compound & system & functional & remark & result \\
\hline
gas-phase silyl group transfer between SiCl(CH$_{3}$)$_{3}$ and SiH$_{4}$ producing CH$_{3}$Si(CH$_{3}$)$_{2}$SiH$_{3}$ and HCl & - & ωB97M-V//ωB97X-D3(BJ) & not checked against measurements & enthalpy of reaction at 298 K 124.9 kJ/mol; reaction Gibbs energy Δ$_{r}$G at 100 °C and 1 bar 121.0 kJ/mol; reaction Gibbs energy Δ$_{r}$G at 200 °C and 1 bar 120.0 kJ/mol; reaction Gibbs energy Δ$_{r}$G at 300 °C and 1 bar 118.9 kJ/mol; reaction Gibbs energy Δ$_{r}$G at 400 °C and 1 bar 117.8 kJ/mol \\
gas-phase reaction SnH3(NiPr2) → SnH2 + HNiPr2 & - & CCSD(T)//PBE0-D3(BJ) & not checked against measurements & reaction enthalpy at 298 K 56.9 kJ/mol \\
gas-phase reaction iPr-dad → CH3CH(CH3)NCHCHNCHCH3 + CH3 & iPr-dad: 1,4-diisopropyl-1,4-diazabutadiene & ωB97M-V//PBE0-D3(BJ) & - & reaction enthalpy at 298 K 293.7 kJ/mol \\
gas-phase reaction HfCl4 + HOSiH2OSiH2OH → Hf(OSiH2OSiH2OH)Cl3 + HCl & second reactant: a molecular model of a pair of neighbouring silanols; surface modeled: silica & PBE0-D3(BJ)//ωB97X-D3(BJ) & not checked against measurements; the new group bends back onto the metal, which a surface may not allow & enthalpy of reaction at 298 K -47.9 kJ/mol \\
gas-phase reaction Zr(NMe2)3(O2CH) → ZrH(NMe2)3 + CO2 & - & CCSD(T)//PBE0-D3(BJ) & not checked against measurements & reaction enthalpy at 298 K 185.7 kJ/mol \\
gas-phase reaction RuO2 → RuO + O & - & r2SCAN+rVV10//PBE0-D3(BJ) & not checked against measurements; spin-orbit coupling is treated only roughly & reaction enthalpy at 298 K 520.0 kJ/mol \\
gas-phase reaction Ta(OtBu)5 + NH3 → Ta(NH2)(OtBu)4 + tBuOH & - & PBE0-D3(BJ) & not checked against measurements & reaction enthalpy at 298 K 40.2 kJ/mol; entropy of reaction, ΔS$_{rxn}$ (T = 298 K, P = 1 bar) 39 J/(mol K) \\
gas-phase reaction InMe2(NHEt) → InMe2(NH2) + C2H4 & - & ωB97M-V//PBE0-D3(BJ) & not checked against measurements & reaction enthalpy at 298 K 62.5 kJ/mol; Gibbs energy change on reaction at 298 K and 1 bar 16 kJ/mol; Gibbs energy change on reaction at 500 K and 1 bar -18 kJ/mol; Gibbs energy change on reaction at 700 K and 1 bar -52 kJ/mol \\
gas-phase conversion of HfF$_{4}$ to HfF$_{3}$I via protonolysis by HI with release of HF & - & r2SCAN-D4//ωB97X-D3(BJ) & the same calculation in ωB97M-V missed its lab check on transition metals' reaction enthalpies & enthalpy of reaction at 298 K 41.5 kJ/mol \\
the gas-phase reaction Pt(MeCp)Me3 + H2O → Pt(MeCp)Me2(OH) + CH4 & - & PBE0-D3(BJ) & not checked against measurements & reaction enthalpy at 298 K 30.4 kJ/mol; entropy of reaction, ΔS$_{rxn}$ (T = 298 K, P = 1 bar) -13 J/(mol K) \\
gas-phase reaction Al(NEt2)3 → Al(NHEt)(NEt2)2 + C2H4 & - & r2SCAN-D4//PBE0-D3(BJ) & not checked against measurements & reaction enthalpy at 298 K 74.6 kJ/mol \\
gas-phase reaction Al(C2H5)2(CH3O) → AlH(C2H5)2 + HCHO & - & CCSD(T)//PBE0-D3(BJ) & not checked against measurements & reaction enthalpy at 298 K 224.1 kJ/mol \\
gas-phase reaction WOI3 → WOI2 + I & - & ωB97M-V//PBE0-D3(BJ) & not checked against measurements & reaction enthalpy at 298 K 217.6 kJ/mol \\
gas-phase abstraction Ni(EtCp)2 + H → Ni(cyclo[C(CH2CH2)CHCHCHCH])(EtCp) + H2 & - & ωB97M-V//ωB97X-D3(BJ) & this method missed its lab check on transition metals' reaction enthalpies & enthalpy of reaction at 298 K -0.7 kJ/mol; reaction Gibbs energy Δ$_{r}$G at 100 °C and 1 bar 1.0 kJ/mol; reaction Gibbs energy Δ$_{r}$G at 200 °C and 1 bar 0.8 kJ/mol; reaction Gibbs energy Δ$_{r}$G at 300 °C and 1 bar 0.6 kJ/mol; reaction Gibbs energy Δ$_{r}$G at 400 °C and 1 bar 0.2 kJ/mol \\
the gas-phase reaction CH3CH2C(O)CHCHCCH → CHCCHCHCO + C2H5 & - & r2SCAN-D4//PBE0-D3(BJ) & - & reaction enthalpy at 298 K 274.7 kJ/mol \\
gas-phase reaction Sc(acac)3 → Sc(CH3C(O)CHC(CH2)O)(acac) + Hacac & Hacac: acetylacetone (enol), acac: acetylacetonate & ωB97M(2)//PBE0-D3(BJ) & not checked against measurements & reaction enthalpy at 298 K 296.5 kJ/mol \\